Computed values

Calculations on TS3 (aq.) for breaking the In-O bond of cluster InCl2(H2O)-OIn(OH)2(H2O) (modelling In2O3) with H2O2, its O-O bond intact (3 further explicit waters, etchant at 1 mol/L, a path on which the metal first binds the new group; at this point: In-O breaks) with ωB97M-V/SMD//B3LYP-D4 yield a In-O Wiberg bond order (bond to the leaving group) of 0.07, an intrinsic atomic orbital charge on the central In of 1.31 e and an intrinsic atomic orbital charge on the leaving O of -0.90 e. Calculations on the second transition state of In-O bond rupture in the wet etching of In2O3 by aqueous HF2⁻ (cluster model InCl2(H2O)-OIn(OH)2(H2O)) (3 further explicit waters, etchant at 1 mol/L, a path on which the metal first binds the new group; at this point: In-F forms) with ωB97M-V/SMD//B3LYP-D4 yield a In-O Wiberg bond order (bond to the leaving group) of 0.39, an intrinsic atomic orbital charge on the central In of 1.35 e, an intrinsic atomic orbital charge on the leaving O of -0.90 e and a In-F Wiberg bond order (forming bond) of 0.08.